{"formula": "Ta2IrCo5", "sg": "Amm2", "xc": "PBEsol", "remark": "without LO-TO splitting", "ω_max(Γ) [1/cm]": 291}
{"formula": "Pt2LaZn", "sg": "P4/mmm", "xc": "PW91", "remark": "without LO-TO splitting", "ω_max(Γ) [1/cm]": 178}